MgBa2S2Br2 (#139) by DFT-r2SCAN -> ΔHf -2.3 eV atom⁻¹